First-principles data

## otherwise H-covered 4H-SiC(0001) with bilayer steps, reaction SiH4(g) → SiH3* + H* (dissociative adsorption; SiH3 goes to the C atom and H to the Si atom) at an atom of a step's edge and the lower terrace's nearest (bare C and bare Si), 2.62 nm² cell
r2SCAN+rVV10 results
TS distance between the Si and C atoms that become bonded: 3.15 angstrom
TS distance between the H and Si atoms that become bonded: 2.35 angstrom
d(Si–H) at the TS (bond cleaved): 1.52 angstrom
lower bound on the size of the imaginary frequency along the reaction coordinate at the TS: 141 cm⁻¹

## clean Cu(111), reaction C3H7Cl2Si* → C3H7* + Cl2Si* at a full inhibitor layer of trichloro(propyl)silane (bound by Si(nPr)Cl3 → SiC3H7Cl2* + Cl*; 2.0 per nm²), in-plane cell area 1.48 nm²
r2SCAN+rVV10 results
remark: an unconfirmed saddle
dTS(Si–C) of the bond cleaved in the reaction: 2.85 angstrom
lower bound for the imaginary normal-mode frequency of the first-order saddle point: 115 cm⁻¹